Within DFT-PBEsol, antisite disorder in ZrSi (zirconium monosilicide) [Cmcm, No. 63] (S_LRO = 0.75, versus 1 for the ordered crystal and 0 for random site occupancy) (remark: the lattice partly rebuilt itself on relaxing; a cell changed shape, which a film might not allow) is found to have a root-mean-square displacement of atoms from their ideal lattice positions of 0.47 Å and a largest principal strain against the perfect crystal at equal volume (in any cell, uncertain by up to 2 points) of 4.2 %.

Within transition-state theory on ωB97M-V//r²SCAN+rVV10, the reaction O-H* + AlMe3 → O-AlMe2* + CH4 (AlMe3 = trimethylaluminium) at a full inhibitor layer of bis(dimethylamino)dimethylsilane (bound by SiMe2(NMe2)2 + H* → SiC4H12N* + C2H7N; 1.8 per nm²) on a-Al₂O₃ slab with 7.2 surface OH per nm² (1.11 nm² supercell, gas pressure 10 Pa) (remark: not checked against measurements; one patch of a glass that a learned potential made; the slab has a lower form; with estimated vibrations) is found to have an activation energy for reaction out of the adsorbed state from the Arrhenius equation at 250 °C of 1.17 eV, a decadic logarithm of the rate coefficient in s⁻¹ for reaction out of the adsorbed state at 250 °C of 1.9, a common logarithm of the rate coefficient for the reverse process (per second) at 250 °C of -9.1, an Arrhenius desorption energy E_des of the gaseous product, T = 250 °C of 0.16 eV, a log10 of the rate coefficient for desorption of the gaseous product in s⁻¹ at 250 °C of 11.5 and a log10 of the reactive sticking probability at 250 °C of -2.2.

A surface In atom (bonded to 5 O; 1.5 Å below the adsorbate-free surface's top heavy atom) beside the adsorbed product of the step O-H* + Hf(NMe2)4 → O-Hf(NMe2)3* + HNMe2 on In₂O₃(111) (bixbyite, hydroxylated, bridging OH: 3.4 nm⁻²) (surface concentration Γ = 0.56 nm⁻²) was studied in r²SCAN ΔSCF on r²SCAN+rVV10 geometries (remark: its lab check passed, but had no case like this; its calibration, in a metal, may not carry over; the product may have lower forms; less sure, as electrons probably drifted into a level that the hole pulls down), where its In 3d5/2 core-electron binding energy (CEBE) from the adsorbate-free substrate's vacuum level on a scale anchored to one measured line equals 448.74 eV.

gaseous SiHBr (name: bromosilylene) was studied in r²SCAN-D4//ωB97X-D3(BJ), where its adiabatic ionisation potential (AIP) equals 8.76 eV.

Within ωB97M-V//ωB97X-D3(BJ), the gas-phase dissociation Rh(iPr-amd)(CO)⁻ → Rh(CO)⁻ + iPr-amd (iPr-amd: N,N'-diisopropylacetamidinato) (remark: not checked against measurements) is found to have an E_diss at 0 K of 3.42 eV.

Within r²SCAN+rVV10, initially bare c-TaN(100), with 5.2 N per nm² each exchanged for 3 Cl (lateral cell area of 0.77 nm²) (remark: a rebuilt layer, which a real surface needn't reach; from a provisional projection; r2SCAN+rVV10's magnetism here may be an artefact; the slab may be too thin; the starting surface has a lower form) is found to have an initial-state average ICOHP of the back bonds to N left unbroken, for surface Ta that gains 1 added Cl neighbours of -3.87 eV and a final-state average ICOHP of the unbroken back bonds to N of surface Ta atoms having 1 added Cl neighbors of -3.89 eV.

Within LAK on r²SCAN geometries, a Ga atom (bonded to 4 O; 3.45 Å from the defect) at an O vacancy holding one H (charge -1; as H on metal; the missing O was bonded to 3 In; nearest metals In at 1.9 Å, In at 2.0 Å, In at 2.2 Å, Zn at 3.0 Å and In at 3.1 Å) in InGaZnO₄ with an amorphous structure (remark: such values missed their lab check; a learned potential made the glass; it may ionize in a larger cell; metals trap two of the electrons, and in HSE06 such forms are almost never as stable as charge +1) is found to have a nuclear quadrupole coupling constant C_Q of ⁷¹Ga of -23.1 MHz.

Within CCSD(T)//ωB97X-D3(BJ), the gas-phase ion-pair formation e⁻ + TaO2Br → TaO2⁺ + Br⁻ + e⁻ (remark: not checked against measurements) is found to have a thermodynamic threshold (T = 0 K) of 9.20 eV.

Within scalar-relativistic PBE0, an isolated pair of neutral Mn and Ta atoms (lowest electronic state found, head-on collision, by centre-of-mass energy) (remark: not checked against measurements) is found to have a distance of closest approach at 300 eV of 0.834 Å, a distance of closest approach at 1000 eV of 0.631 Å and a distance of closest approach at 3000 eV of 0.4563 Å.

Within r²SCAN ΔSCF, a niobium substitutional (NbSi) in diamond cubic elemental silicon [Fd-3m, No. 227] (charge +1, atom: Si with 3 Si at 2.42 Å and 1 Nb at 2.77 Å, 2.8 Å from the defect) (remark: such values missed their lab check; one k-point can split like atoms by about 0.3 eV; the frozen core may make Si's shifts 10 to 20% too large) is found to have a Si 2p core-level shift (CLS) referenced to the ideal bulk crystal of 0.22 eV, a Si 2p initial-state CLS vs. defect-free bulk of 0.36 eV and a final-state contribution to the Si 2p core-level shift relative to the perfect crystal of -0.14 eV.

Within ωB97M-V//ωB97X-D3(BJ), the gas-phase dissociation AlMe(NH3)⁺ → Al(NH3)⁺ + CH3 (remark: not checked against measurements) is found to have an E_diss at 0 K of 1.45 eV.

the aqueous equilibrium [ReO2(O2)(OH)(H2O)] ⇌ [ReO3(O2)]⁻ + H2O + H⁺ (ligand, in any protonation state: peroxide) was studied in ωB97M-V/SMD//B3LYP-D4 with no outer waters and a literature proton hydration energy (remark: this method missed its lab check; the method's mean absolute error on like measurements is 4.1 log units), where its negative base-10 logarithm of the acid dissociation constant at 25 °C equals -9.2 and its ΔrG⦵(25 °C) equals -52.8 kJ mol⁻¹.

An ordered monolayer of the thiol C8H18S (R-SH → RS* + ½ H2, R = octyl) on adsorbate-free Mo(110) surface (Γ = 4.77 molecules nm⁻², 1/cell) was studied in optB88-vdW on rev-vdW-DF2 geometries (remark: not checked against measurements; noisy by about 0.05 eV), where its work function Φ of the uncoated substrate equals 4.84 eV.

the gas-phase reaction SiCl3(CH2CH2CH3) + Si(OH)(NH2)3 → Si(NH2)3(OSiCl2(CH2CH2CH3)) + HCl (second reactant: a molecular model of a silanol on nitride; surface modeled: silicon nitride) was studied in transition-state theory with Eckart tunneling on PBE0-D3(BJ)//ωB97X-D3(BJ) (remark: not checked against measurements; part of the path wasn't followed, so the barrier may be higher), where its log₁₀[k∞(100 °C)/(cm³ molec⁻¹ s⁻¹)] equals -21.3, its log₁₀[k∞(200 °C)/(cm³ molec⁻¹ s⁻¹)] equals -20.3, its log₁₀[k∞(300 °C)/(cm³ molec⁻¹ s⁻¹)] equals -19.6 and its log₁₀[k∞(400 °C)/(cm³ molec⁻¹ s⁻¹)] equals -19.1.

the gas-phase dissociation dmp → (CH3)2NCH2CH2 + CH2 (parent molecule: 3-dimethylaminopropyl radical) was studied in ωB97M-V//ωB97X-D3(BJ) (remark: not checked against measurements), where its BDE(0 K) equals 4.22 eV.

the aqueous equilibrium [Cu(H2O)6]²⁺ + I⁻ ⇌ [CuI(H2O)4]⁺ + 2 H2O was studied in r²SCAN-D4/SMD//B3LYP-D4 with no outer waters (remark: the same calculation in ωB97M-V/SMD missed its lab check; the method's mean absolute error on like measurements is 8.8 log units), where its log K for binding at 25 °C equals 8.5.